Computed values

crystal & symmetry & case & method & result & expt. \\
\hline
C40 NbSi2 & P6422 & -1.2% biaxial strain in the (0001) plane & r²SCAN & density of states within about 0.2 eV of the Fermi level 0.369 states/eV per atom; energy relative to the unstrained cell 5.946 meV/atom; mean in-plane stress, positive in tension -5.371 GPa & - \\
TlBi2 & P6/mmm & - & r²SCAN & density of states within about 0.2 eV of the Fermi level 0.471 states/eV per atom; mean Fermi velocity 10.63 10⁵ m/s & - \\
L12 YAl$_3$ & Pm$\bar{3}$m, #221 & - & GGA-PBEsol & density of states within about 0.2 eV of the Fermi level 0.315 states/eV per atom; mean Fermi velocity 7.796 10⁵ m/s; shear modulus (Hill average) 65.59 GPa; Young's modulus (Hill average) 155.1 GPa; elastic constant C11 165.1 GPa; elastic constant C12 39.38 GPa & - \\
alpha-WC & - & at the lattice parameters of WN & GGA-PBE & density of states within about 0.2 eV of the Fermi level 0.127 states/eV per atom & - \\
MgCd$_3$ & Pm$\bar{3}$m, #221 & - & GGA-PBE & density of states within about 0.2 eV of the Fermi level 0.367 states/eV per atom; mean Fermi velocity 12.42 10⁵ m/s; shear modulus (Hill average) 7.84 GPa; Young's modulus (Hill average) 22.17 GPa; elastic constant C11 61.04 GPa; elastic constant C12 33.61 GPa & MgCd3 (P63/mmc): shear modulus 11 GPa (Voigt average from measured stiffnesses) \\
MgCu2-type SrAl2 & Fd-3m & - & WC & density of states within about 0.2 eV of the Fermi level 0.512 states/eV per atom & - \\
SiBC & P$\bar{6}$m2, #187 & - & GGA-PBE & density of states within about 0.2 eV of the Fermi level 0.210 states/eV per atom; mean Fermi velocity 12.63 10⁵ m/s & - \\
SrNbO$_3$ & P4/mbm, #127 & ε_[001] = +0.8%, uniaxial & GGA-PBEsol & density of states within about 0.2 eV of the Fermi level 0.249 states/eV per atom & - \\